A freestanding sheet of 1T-titanium diselenide (number of layers: 1) was studied in LDA, where its density of states N(E) averaged over approximately E$_{F}$ ± 0.2 eV equals 0.317 states/eV per atom.
A (001) film of HfTa2Ge2Si4 (about 13 Å thick (on the ordered crystal's own axes), with Ga for the outermost Si) was studied in GGA-PBEsol, where its density of states N(E) averaged over approximately E$_{F}$ ± 0.2 eV equals 0.442 states/eV per atom.
The (11$\bar{2}$0) facet of Ti$_{2}$CN in R$\bar{3}$m (slab thickness = 7.5 Å) was studied in GGA-PBEsol, where its density of states N(E) averaged over approximately E$_{F}$ ± 0.2 eV equals 0.328 states/eV per atom.
hcp cesium was studied in r2SCAN+D3(BJ), where its density of states N(E) averaged over approximately E$_{F}$ ± 0.2 eV equals 1.173 states/eV per atom and its average v$_{F}$ equals 5.444 10⁵ m/s.
The (101) facet of C16 Zr$_{2}$Ni (slab thickness = 6.0 Å) was studied in r²SCAN, where its density of states N(E) averaged over approximately E$_{F}$ ± 0.2 eV equals 1.099 states/eV per atom.
FeCo2Ni in P4/mmm was studied in GGA-PBEsol, where its density of states N(E) averaged over approximately E$_{F}$ ± 0.2 eV equals 1.099 states/eV per atom, its average v$_{F}$ equals 2.907 10⁵ m/s, its spin polarization near E$_{F}$ equals -66.64 %, its largest atomic spin magnetic moment equals 2.451 μB, its Hill shear modulus equals 86.79 GPa and its Hill-averaged Young's modulus equals 229.3 GPa.
Within GGA-PBE, the (010) facet of ZrTiSi$_{2}$ in Pmn2$_{1}$ (slab thickness = 6.8 Å) is found to have a density of states N(E) averaged over approximately E$_{F}$ ± 0.2 eV of 0.577 states/eV per atom.
The (11-20) surface of AuAg3 in R-3m (8.6 Å film) was studied in LDA (remark: doubtful), where its density of states N(E) averaged over approximately E$_{F}$ ± 0.2 eV equals 0.254 states/eV per atom.